When the gas-phase reaction ReBr2 → ReBr + Br is calculated with a collision-limit estimate on CCSD(T)//PBE0-D3(BJ) (remark: not checked against measurements; a ground state's spin is unsure), the log10 of an upper bound on the high-pressure rate constant in s⁻¹ (200 °C) is -27.7, the log10 of an upper bound on the high-pressure rate constant in s⁻¹ (300 °C) is -19.9 and the log10 of an upper bound on the high-pressure rate constant in s⁻¹ (400 °C) is -14.5.
When gaseous Zn(iPr-amd)2 (iPr-amd: N,N'-diisopropylacetamidinato) is calculated with PBE0-D3(BJ), the dipole moment is 0.04 D, the HOMO energy is -5.46 eV, the computed HOMO-LUMO gap is 5.21 eV, the zero-point energy is 1279.5 kJ/mol, the standard entropy at 298 K is 759 J/(mol K) and the harmonic wavenumber of the strongest infrared band is 1581 cm-1.
When an In atom (bonded to 6 O; 2.88 Å from the defect) at interstitial H (charge -1; as H on metal; nearest metals In at 1.9 Å, In at 2.3 Å, In at 2.9 Å, Ga at 3.1 Å and Ga at 3.4 Å) in amorphous In-Ga-Zn oxide (In:Ga:Zn = 10:1:1) is calculated with r²SCAN (remark: such values missed their lab check, which had only other elements; a learned potential made the glass; usually not the lowest form at this charge), the quadrupole coupling C_Q of ¹¹⁵In is 211 MHz and the field-gradient asymmetry η is 0.53.
We ran HSE06 on vacancy-mediated F diffusion on the O sublattice in quartz-type GeO₂ (path: the lowest for long-range travel, charge +1) (remark: a rival form or path lies close; not checked against measurements) and found that its migration volume (positive if pressure raises the barrier) is -10.6 Å³, its slope of the migration barrier with tensile biaxial strain in the (001) plane is 18 meV/%, its slope of the migration barrier with tensile strain under uniaxial stress along [100] (minimum over orientations) is -27 meV/% and its slope of the migration barrier with tensile strain under uniaxial stress along [100] (maximum over orientations) is 41 meV/%.
We ran ωB97M-V/SMD//B3LYP-D4 on the aqueous oxidation of the In-P bond of InCl2(H2O)-PH2 (a cluster model of InP) by H2O2 (3 further explicit waters, etchant at 1 mol/L, an alternative to the lowest path found, multistep oxidation) (remark: this method missed its lab check; probably too high, as this functional overestimates saddles with a long O-O bond; the metal has fewer neighbors than in many solids, so may react far more easily than its film; the metal may hold too few waters; ωB97M-V's barriers on metals are below measured ones) and found that its Gibbs energy barrier at 25 °C (largest rise from the reactants or any minimum reached first) is 117.5 kJ/mol.
When F(C) in 4H-SiC (4H, C(h) site, q = +1, F off-site after relaxation) is calculated with r²SCAN, the distance from F to Si (the nearest Si among the neighbors of F and of its starting site) is 1.77 Å, the stretching force constant between F and Si (the nearest Si among the neighbors of F and of its starting site) is 4.3 eV/Å², the distance from F to Si (the 2nd nearest Si among the neighbors of F and of its starting site) is 1.83 Å, the stretching force constant between F and Si (the 2nd nearest Si among the neighbors of F and of its starting site) is 1.1 eV/Å², the distance from F to C (the nearest C among the neighbors of F and of its starting site) is 2.47 Å and the stretching force constant between F and C (the nearest C among the neighbors of F and of its starting site) is 4.8 eV/Å².
When a ferroelectric o-phase (Pca21) Hf₀.₅Zr₀.₅O₂ (001) layer between two grounded N-terminated MoN (0001) contacts (tFE = 8 cation layers, ordered alloy, MoN (NiAs type) strained to match the FE, single domain, abrupt electrode/FE interfaces, P = 0 for cubic fluorite) is calculated with HSE06 band edges on the r2SCAN+rVV10 line-up (remark: this method missed its lab check; the electrode is strained by up to 8.1%; an electrode reconstructed), the electron barrier (interface that the polarization points away from) is 3.05 eV, the electron barrier (interface that the polarization points toward) is 3.40 eV, the hole barrier (interface that the polarization points away from) is 2.74 eV and the hole barrier (interface that the polarization points toward) is 2.39 eV.
We ran PBEsol on HSE06 geometries on Coᵢ in Si-I (charge +1, spin 1, about Td symmetry, nucleus: Si with 4 Si at 2.35 to 2.39 Å and 1 Co at 2.43 Å, 2.43 Å from the atom with the most spin, mean of 4 alike) and found that its net spin on the atom (in its Voronoi cell) is 0.051 electrons.
We ran optB88-vdW//rev-vdW-DF2 on the reaction CHCHCHO* → CHCHCH* + O* on Cu(111) (remark: not checked against measurements) and found that its reaction energy (each species adsorbed separately) is 0.71 eV.
We ran B2GP-PLYP-D3(BJ)//ωB97X-D3(BJ) on the gas-phase dissociation Mo(NtBu)(OH)2 → Mo(NtBu)(OH) + OH (remark: not checked against measurements; a ground state's spin is unsure) and found that its bond dissociation energy at 0 K is 4.38 eV.
We ran r2SCAN-D4//ωB97X-D3(BJ) on the gas-phase ligand exchange WF6 + SiH2Cl2 → WHF5 + SiHCl2F (remark: not checked against measurements) and found that its activation enthalpy at 298 K (from separated reactants, singlet path) is 94.7 kJ/mol.
When the gas-phase dissociation iPr → CH3CH + CH3 (parent molecule: isopropyl radical) is calculated with CCSD(T)//ωB97X-D3(BJ) (remark: not checked against measurements; a ground state's spin is unsure), the bond dissociation energy at 0 K is 4.16 eV.
We ran r2SCAN-D4/SMD//B3LYP-D4 on In–O bond cleavage in InF₂(H₂O)-OIn(OH)₂(H₂O) (a cluster model of In₂O₃) by HF together with H₃O⁺ in aqueous solution (microsolvated by 3 additional H2O, c(preassociated etchant) = 1 mol/L, entering ligand first adds to the metal center) (remark: this method missed its lab check; rough, as its top isn't a saddle; the metal has fewer neighbors than in many solids, so may react far more easily than its film; the metal may hold too few waters; ωB97M-V's barriers on metals are below measured ones; forms with a further bridge, which can be much lower, were left out) and found that its Gibbs energy barrier at 25 °C (largest rise from the reactants or any minimum reached first) is 61.7 kJ/mol and its log10 of the Eyring rate per bond in s⁻¹ (25 °C, 1 mol/L of preassociated etchant) is 2.0.
We ran LDA on tetragonal (P42/nmc) HfO2 with Sn on 6.25% of the cation sites (clamped to the polar phase's (111) plane at -2% biaxial strain, in its own lowest orientation, one quasi-random Hf30Sn2O64 cell) (remark: not checked against measurements; the tetragonal cell is distorted, and is tetragonal only on average) and found that its mean optical permittivity is 5.04.
When the isolated neutral Ca–Sb diatomic system (lowest-lying state found, unrestricted orbitals) is calculated with scalar-relativistic r2SCAN, the net number of unpaired spins (0.7 Å apart) is 3, the net number of unpaired spins (0.8 Å apart) is 3, the net number of unpaired spins (0.9 Å apart) is 3, the net number of unpaired spins (1 Å apart) is 1, the net number of unpaired spins (1.1 Å apart) is 1 and the net number of unpaired spins (1.2 Å apart) is 1.
When gaseous GeF2Br (name: bromodifluorogermyl radical) is calculated with binary-encounter-Bethe (BEB) theory on Hartree-Fock orbitals with an ωB97M-V threshold (remark: not checked against measurements), the total electron-impact ionization cross section at 100 eV is 7.83 Å², the total electron-impact ionization cross section at 200 eV is 6.48 Å², the total electron-impact ionization cross section at 500 eV is 3.96 Å² and the total electron-impact ionization cross section at 1000 eV is 2.44 Å².
We ran HSE06 on Sc(In) in cubic In₂O₃ (charge +1, spin 1/2, on the In site with 6 O at a mean 2.19 Å, about C1 symmetry, nucleus: In with 5 O at 2.08 to 2.19 Å, 2.52 Å from the atom with the most spin) (remark: the isotropic part lacks core polarization) and found that its isotropic ¹¹⁵In hyperfine coupling a is -251 MHz and its axial ¹¹⁵In hyperfine coupling b (A∥ = a + 2b) is -3.57 MHz.
We ran LAK ΔSCF on r2SCAN geometries on an added O atom (bonded to 3 Al at 1.75 to 1.91 Å; 3.5 Å into the amorphous Al2O3 from the electrode's outer plane) at interstitial O (3.5 Å into the amorphous Al2O3 from the electrode's outer plane) in a stack of amorphous Al2O3 between Mo(110) electrodes with 6.2 more O per nm² (remark: atoms' shifts narrowly missed their lab check; one small model of the interface; the stack has a lower, rebuilt form; includes a wider rearrangement of the stack; the oxide's binding energies are probably too high) and found that its core-level O 1s binding energy (from the Fermi level, calibrated to one measured line) is 531.68 eV.
We ran HSE06 ΔSCF on a Hf atom (bonded to 5 O at 1.93 to 2.13 Å; 2.0 Å from the defect's centre; 1.3 Å into the amorphous HfO2 from the interface) at an O vacancy (charge +2; 0.3 Å into the amorphous HfO2 from the interface) in a stack of a-HfO₂ on a-SiO₂ (remark: atoms' shifts narrowly missed their lab check; one small model of the interface; includes a wider rearrangement of the stack; atoms move off their sites; the frozen core made Hf's shifts 21% too large in test molecules) and found that its core-level Hf 4f binding-energy shift (relative to the mean line inside the amorphous HfO2 without the defect) is 0.95 eV.
We ran r2SCAN + transition-state theory with r2SCAN vibrations on the Si adatom on the CrB-type ZrSi(111) surface with mixed Si/Zr termination (lowest-energy termination, no surface reconstruction) (remark: this method missed its lab check on pure metals' adatoms; the path runs obliquely to this direction) and found that its log10 of the defect's own diffusion coefficient in cm²/s at 300 °C (along [1-10]) is -10.8, its log10 of the surface mass-transport diffusivity δD in cm³/s at 100 °C (along [1-10], stoichiometric crystal) is -28.8, its log10 of the surface mass-transport diffusivity δD in cm³/s at 300 °C (along [1-10], stoichiometric crystal) is -22.5 and its log10 of the surface mass-transport diffusivity δD in cm³/s at 400 °C (along [1-10], stoichiometric crystal) is -20.7.
We ran transition-state theory on rev-vdW-DF2 on r2SCAN+rVV10 geometries on one H2 molecule in amorphous-phase AlN (remark: not checked against measurements; a learned potential made the glass; for the intact gas, which may also react with the glass; may be too low, as a cell with no path isn't counted; uncertain by an order of magnitude or more; a real film may be far more permeable) and found that its log10 of the permeability in mol/(m s Pa) (dilute gas, 25 °C, median over 4 cells) is -86.4, its log10 of the permeability in mol/(m s Pa) (dilute gas, 200 °C, median over 4 cells) is -59.5 and its log10 of the permeability in mol/(m s Pa) (dilute gas, 400 °C, median over 4 cells) is -46.0.
When Os(C) in diamond (C) (charge-state-specific ground-state geometry) is calculated with r²SCAN, the lowest principal value of the elastic dipole (positive if it expands the crystal) (charge -1, Fermi level at the valence band top) is 39.9 eV, the middle principal value of the elastic dipole (positive if it expands the crystal) (charge -1, Fermi level at the valence band top) is 39.9 eV and the highest principal value of the elastic dipole (positive if it expands the crystal) (charge -1, Fermi level at the valence band top) is 44.7 eV.
We ran r2SCAN+rVV10 on a Cl atom (in ClMoO2; bonded to Mo; accepting an H bond from O) of the adsorbed product of the step O-H* + MoO2Cl2 → O-MoO2Cl* + HCl on amorphous HfO₂ surface with OH at an areal density of 6.7 nm⁻² (adsorbed at an areal density of 0.84/nm²) (remark: one small patch, and a learned potential made the glass; the product may have lower forms) and found that its bond length Cl-Mo is 2.45 Å, its hydrogen-bond length from H to its acceptor (accepted from O) is 2.28 Å and its height above the adsorbate-free surface's top heavy atom is 0.5 Å.
We ran LAK + Boltzmann transport with a constant mean free path on HfRhGe (P6̄2m, no. 189) (r2SCAN-optimized geometry) (remark: not checked against measurements) and found that its transverse orbital magnetoresistance Δρ/ρ (averaged over three axes, with field times mean free path at 100 T nm) is 1.4 %, its transverse orbital magnetoresistance Δρ/ρ (averaged over three axes, with field times mean free path at 1000 T nm) is 53 %, its longitudinal orbital magnetoresistance Δρ/ρ (averaged over three axes, with field times mean free path at 100 T nm) is 0.63 % and its longitudinal orbital magnetoresistance Δρ/ρ (averaged over three axes, with field times mean free path at 1000 T nm) is 16 %.
When the gas-phase dissociative ionization e⁻ + Si(nPr) → Si + nPr⁺ (rearranged) + 2 e⁻ is calculated with r2SCAN-D4//ωB97X-D3(BJ) (remark: not checked against measurements), the thermochemical threshold energy at 0 K is 9.90 eV.
We ran r2SCAN ΔSCF on r2SCAN+rVV10 geometries on an O atom (in CO; bonded to C) of reacted CO (inserted into a surface Si-O bond) on dried a-SiO₂ slab with a free OH coverage of 1.4 nm⁻² and strained Si exposed at the surface (adsorbed at an areal density of 0.69/nm²) (remark: its lab check passed, but had no case like this; one small patch, and a learned potential made the glass; the surface is metastable, as it has a lower form; other products may be lower) and found that its core-level O 1s binding energy (from the vacuum level of the adsorbate-free surface, calibrated to one measured line) is 538.08 eV, its core-level O 1s binding-energy shift (relative to the substrate's own line) is -0.09 eV, its initial-state part of the O 1s shift (relative to the substrate's own line) is -0.01 eV and its final-state (screening) part of the O 1s shift (relative to the substrate's own line) is -0.08 eV.
We ran r²SCAN on an In atom (bonded to 5 O; 3.39 Å from the defect) at an O vacancy holding one H (charge +1; as H on metal; the missing O was bonded to 3 In; nearest metals In at 2.1 Å, In at 2.2 Å, In at 2.9 Å, In at 3.5 Å and Zn at 3.6 Å) in amorphous In-Zn-O with In:Zn = 1:5 (remark: not checked against measurements; a learned potential made the glass; without the cell's charged background, about 0.2 eV higher per unit of positive charge; with the core hole its sign may differ) and found that its initial-state In 1s binding-energy shift (relative to its element's mean in the defect-free film) is -0.07 eV and its initial-state In 1s binding-energy shift (relative to the same atom without the defect) is 0.01 eV.
We ran RPBE + a Boltzmann size-effect model on PtIn₂ (Fm3̄m, no. 225) (single-crystalline, specularity parameter p = 0, average over crystal orientations) (remark: not checked against measurements; its bulk resistivity comes from a calculation that missed its lab check) and found that its square-wire resistivity at 295 K (5 nm wide) is 26.2 μΩ cm, its square-wire resistivity at 295 K (10 nm wide) is 16.5 μΩ cm, its square-wire resistivity at 295 K (20 nm wide) is 11.6 μΩ cm and its square-wire resistivity at 295 K (50 nm wide) is 8.71 μΩ cm.
We ran LAK with a full core hole on r2SCAN geometries on an O atom (neighbours Ga at 1.93 Å (which has 5 O), In at 2.02 Å (5 O), In at 2.13 Å (6 O)) in amorphous In-Ga-O with In:Ga = 1:1 (no defects, quench #3, broadening = 1 eV, energy calibrated to expt. ZnO peak) (remark: such values missed their lab check; a learned potential made the glass) and found that its onset of the O K-edge absorption (where the cross-section reaches 0.25 Mb) is 531.35 eV, its centroid of the O K-edge absorption (over 528 to 548 eV) is 538.52 eV, its peak energy of the O K-edge absorption (1st of 4 peaks) is 533.0 eV, its peak energy of the O K-edge absorption (2nd of 4 peaks) is 535.5 eV, its peak energy of the O K-edge absorption (3rd of 4 peaks) is 539.6 eV and its peak energy of the O K-edge absorption (4th of 4 peaks) is 543.7 eV.
We ran r2SCAN+rVV10 on F/Ru(0001) with 1.3 F atoms nm⁻² adsorbed on the originally clean surface (in-plane supercell area: 0.76 nm2) and found that its number of broken back bonds in the cell is 0.0.
We ran PBE0-D3(BJ)//ωB97X-D3(BJ) on the gas-phase dissociative electron attachment e⁻ + HfCl4(NCMe) → HfCl4⁻ + MeCN (NCMe: acetonitrile) (remark: not checked against measurements) and found that its thermochemical threshold energy at 0 K is -0.40 eV.
We ran optB88-vdW//rev-vdW-DF2 on the reaction CH2NCH* → CHNCH* + H* on Al/Ir-terminated IrAl(110) (remark: the same calculation in rev-vdW-DF2 missed its lab check) and found that its activation barrier from the adsorbed reactant is 0.64 eV.